* N2NbZr (Fd-3m, #227): r²SCAN D_calc 7.751 g cm⁻³, average nearest-neighbour interatomic distance 2.244 Å, lattice parameter a 8.992 Å
* Ba2F3Hf2P3 (P-6m2, #187): GGA-PBEsol D_calc 5.919 g cm⁻³, average nearest-neighbour interatomic distance 2.528 Å, lattice parameter a 6.534 Å, c-axis lattice parameter 5.929 Å, mean bond length between the F site and its 2 nearest neighbours 2.236 Å
* ordered HgS0.6Te0.4 (I4/mmm, #139): DFT-LDA D_calc 9.820 g cm⁻³, average nearest-neighbour interatomic distance 2.666 Å, lattice parameter a 4.048 Å, c-axis lattice parameter 27.95 Å, mean bond length between the Hg site and its 6 nearest neighbours 2.840 Å
* Hf2AlB2 (Cmmm): GGA-PBEsol D_calc 10.35 g cm⁻³, average nearest-neighbour interatomic distance 2.209 Å, lattice parameter a 3.152 Å, lattice parameter b 11.74 Å, c-axis lattice parameter 3.518 Å, mean bond length between the Hf site and its 6 nearest neighbours 2.494 Å
* SiSe2 (P42/mnm): DFT-LDA D_calc 5.037 g cm⁻³, average nearest-neighbour interatomic distance 2.403 Å, lattice parameter a 5.855 Å, c-axis lattice parameter 3.578 Å, mean bond length between the Se site and its 3 nearest neighbours 2.447 Å; vs measured: SiSe2 (phase not stated): density = 3.665 g/cm³
* PtCo6CuAl8 (Pmmm): DFT-LDA D_calc 7.419 g cm⁻³, average nearest-neighbour interatomic distance 2.445 Å, lattice parameter a 2.790 Å, lattice parameter b 5.573 Å, c-axis lattice parameter 11.92 Å, mean bond length between the Co site and its 8 nearest neighbours 2.428 Å
* O2Ta3 (Aem2, #39): GGA-PBE D_calc 13.17 g cm⁻³, average nearest-neighbour interatomic distance 2.192 Å, lattice parameter a 6.898 Å, lattice parameter b 15.64 Å, c-axis lattice parameter 5.373 Å, mean distance between the O site and its first-shell neighbors 2.186 Å
* ordered HgTe0.25Se0.25S0.5 (Fmm2, #42): GGA-PBEsol D_calc 9.094 g cm⁻³, average nearest-neighbour interatomic distance 2.666 Å, lattice parameter a 7.099 Å, lattice parameter b 8.742 Å, c-axis lattice parameter 12.63 Å, mean distance between the Hg site and its first-shell neighbors 3.122 Å